First-principles data

* amorphous SiO2 with 4.1 OH per nm², band of the O-H stretch of hydrogen-bonded OH bonded to Si (one mode per cell) at the reacting site before the step O-H* + O-HfCl3* → (O)2HfCl2* + HCl (earlier: HfCl4 binds at O-H and loses Cl as HCl), 1.5 nm² cell: r2SCAN+rVV10 (remark: such values missed their lab check in r2SCAN+rVV10; one small patch, and a learned potential made the glass; rough for a hydrogen-bonded group) Morse-corrected vibrational frequency 3293 cm⁻¹
* (0001)-oriented β-Si₃N₄ with 6.0 NH₂ and 6.0 NH surface species per nm², band of the N-H stretch of hydrogen-bonded NH bonded to Hf and Si (one mode per cell) at the reacting site after the step N-H* + Hf(MeCp)2Me(OMe) → N-Hf(MeCp)2(OMe)* + CH4, 1.5 nm² cell: r2SCAN+rVV10 (remark: such values missed their lab check in r2SCAN+rVV10; the product may have lower forms; rough for a hydrogen-bonded group) Morse-corrected vibrational frequency 3134 cm⁻¹